{"compound": "amorphous SiO2 slab terminated with OH at an areal density of 4.1 nm⁻²", "system": "etch step (*O)3SiF + PF5(g) → (*O)2SiF2 + *OPF4 (PF5 breaking the Si-O back bond), at the Si atom initially bonded to one F (1.56 Å) and three O (1.61, 1.62, 1.63 Å), 1.61 Å bond cleaved, 1.45 nm² surface cell", "method": "r2SCAN+rVV10", "remark": "one patch of a glass that a learned potential made; one site of one small amorphous model; the surface is metastable, as it has a lower form; charges from the smooth valence density", "QTAIM charge of the reacting Si atom in the transition state [e]": 3.27, "QTAIM charge of the reacting O atom in the transition state [e]": -1.58, "QTAIM charge of the reacting P atom in the transition state [e]": 3.84, "QTAIM charge of the reacting F atom in the transition state [e]": -0.81}